the aqueous cleavage of the Mo-O bond of MoO2(OH)-OMoO2OH (a cluster model of MoO3) by HF2⁻, 6 further explicit waters, etchant at 1 mol/L, a path on which the metal first binds the new group
functional: r2SCAN-D4/SMD//B3LYP-D4
remark: this method missed its lab check; includes the metal's uptake of water; the metal may hold too few waters; forms with a further bridge, which can be much lower, were left out
G$_{rel}$ of the product complex (25 °C, reference: infinitely separated reactants): -48.3 kJ/mol

wet-etch step in which H$_3$PO$_4$ in water breaks the Ga-Sb bond of the GaSb cluster model GaCl$_2$(H$_2$O)-SbH$_2$, 1 M etchant, 3 more waters treated explicitly, bond from the metal to the incoming group forms first
functional: ωB97M-V/SMD//B3LYP-D4
remark: this method missed its lab check; includes the metal's uptake of water; the metal may hold too few waters
G$_{rel}$ of the product complex (25 °C, reference: infinitely separated reactants): 5.0 kJ/mol

aqueous cleavage of the Si-N bond of Si(OPO(OH)2)(OH)2-NHSiH3 (a cluster model of nitride in phosphoric acid) by two HF, 3 additional explicit water molecules, 1 M preassociated etchant, associative pathway
functional: PBE0-D3(BJ)/SMD//B3LYP-D4
remark: this method missed its lab check
G$_{rel}$ of the product complex (25 °C, reference: infinitely separated reactants): -84.3 kJ/mol

aqueous-phase acidic hydrolysis of the silicon–nitrogen bond by H$_3$O⁺ in silicon nitride modeled as the Si(NH$_2$)$_3$-NH$_2$ cluster, 2 added explicit waters, c(etchant) = 1 mol/L, along the associative path
functional: PBE0-D3(BJ)/SMD//B3LYP-D4
remark: this method missed its lab check
G$_{rel}$ of the product complex (25 °C, reference: infinitely separated reactants): -152.0 kJ/mol

aqueous cleavage of the Si-N bond of Si(NH$_2$)(OH)$_2$-NH$_2$ (a cluster model of silicon nitride) by the HO$_2$⁻ anion with its O-O bond intact, 3 added explicit waters, c(etchant) = 1 mol/L, along the associative path
functional: LC-ωPBE-D3(BJ)/SMD//B3LYP-D4
remark: this method missed its lab check
G$_{rel}$ of the product complex (25 °C, reference: infinitely separated reactants): -27.1 kJ/mol

hydrolysis of the Si-Si bond in SiF$_3$-SiH$_3$ (a cluster model of silicon) in aqueous solution, associative mechanism, in pure water, 3 extra water molecules treated explicitly
functional: DLPNO-CCSD(T)/CBS//B3LYP-D4 plus ωB97M-V/SMD solvation
remark: this method missed its lab check
G$_{rel}$ of the product complex (25 °C, reference: infinitely separated reactants): -88.6 kJ/mol

the aqueous cleavage of the Ge-O bond of Ge(OH)3-OGe(OH)3 (a cluster model of GeO2) by H3PO4, 3 further explicit waters, etchant at 1 mol/L, associative path
functional: PBE0-D3(BJ)/SMD//B3LYP-D4
remark: this method missed its lab check
G$_{rel}$ of the product complex (25 °C, reference: infinitely separated reactants): 2.1 kJ/mol

Zr-N cleavage by aqueous HF$_2$⁻ etchant on surface-oxidized Zr nitride (surface cluster model Zr(OH)$_3$-NHZr(OH)$_3$), 1 M etchant, 3 more waters treated explicitly, bond from the metal to the incoming group forms first
functional: LC-ωPBE-D3(BJ)/SMD//B3LYP-D4
remark: this method missed its lab check; includes the metal's uptake of water; the metal may hold too few waters; forms with a further bridge, which can be much lower, were left out
G$_{rel}$ of the product complex (25 °C, reference: infinitely separated reactants): -273.0 kJ/mol

wet-etch step in which HF in water breaks the Si-O bond of the SiO$_2$ cluster model Si(OH)$_2$F-OSi(OH)$_3$, 2 added explicit waters, c(etchant) = 1 mol/L, along the associative path
functional: DLPNO-CCSD(T)/CBS//B3LYP-D4 plus ωB97M-V/SMD solvation
remark: this method missed its lab check
G$_{rel}$ of the product complex (25 °C, reference: infinitely separated reactants): 13.1 kJ/mol

the aqueous cleavage of the Sn-O bond of Sn(OH)3-OSn(OH)3 (a cluster model of SnO2) by HF2⁻, 2 further explicit waters, etchant at 1 mol/L, a path on which the metal first binds the new group
functional: r2SCAN-D4/SMD//B3LYP-D4
remark: this method missed its lab check; includes the metal's uptake of water; the metal may hold too few waters; forms with a further bridge, which can be much lower, were left out
G$_{rel}$ of the product complex (25 °C, reference: infinitely separated reactants): -115.6 kJ/mol

Si-Si bond cleavage in SiH(SiH$_3$)(OH)-SiH$_3$ (a cluster model of silicon) by NH$_2$O⁻ in aqueous solution, 3 added explicit waters, c(etchant) = 1 mol/L, along the associative path
functional: PBE0-D3(BJ)/SMD//B3LYP-D4
remark: this method missed its lab check
G$_{rel}$ of the product complex (25 °C, reference: infinitely separated reactants): -84.3 kJ/mol